amorphous Ga-Zn-O with Ga:Zn = 1:1, Zn atom (bonded to 4 O at 1.94 to 2.14 Å) (the lower in coupling of 2 such), non-defective cell, melt-quench realization 4; LAK on r2SCAN geometries (remark: such values missed their lab check; a learned potential made the glass); quadrupole coupling C_Q of ⁶⁷Zn: 18.3 MHz
non-crystalline In–Ga–Zn oxide with [In]:[Ga]:[Zn] = 3:1:1, Zn atom (neighbours O at 1.89, 1.96 and 2.05 Å; H at 1.61 Å; nearest metal In at 2.93 Å; 1.61 Å from the defect) at interstitial H (charge -1; as H on metal; nearest metals Zn at 1.6 Å, In at 1.9 Å, In at 3.0 Å, In at 3.4 Å and In at 3.5 Å); LAK on r2SCAN geometries (remark: such values missed their lab check; a learned potential made the glass; usually not the lowest form at this charge); quadrupole coupling C_Q of ⁶⁷Zn: -24.2 MHz; field-gradient asymmetry η: 0.65
amorphous In-Zn-O with In:Zn = 1:5, Zn atom (bonded to 4 O; 3.69 Å from the defect) at an O vacancy holding one H (charge +1; as H on metal; the missing O was bonded to 4 Zn; nearest metals Zn at 1.9 Å, Zn at 2.0 Å, Zn at 2.0 Å, Zn at 2.6 Å and In at 3.0 Å); r2SCAN (remark: such values missed their lab check; a learned potential made the glass); quadrupole coupling C_Q of ⁶⁷Zn: -37.9 MHz; field-gradient asymmetry η: 0.89
amorphous In-Zn oxide (In:Zn = 1:3), Zn atom (bonded to 4 O; 4.00 Å from the defect) at an O vacancy (charge +2; the missing O was bonded to 2 In and 1 Zn; nearest metals In at 2.4 Å, In at 2.4 Å, Zn at 2.7 Å, Zn at 3.0 Å and Zn at 3.4 Å); LAK on r2SCAN geometries (remark: such values missed their lab check; a learned potential made the glass); quadrupole coupling C_Q of ⁶⁷Zn: 22.4 MHz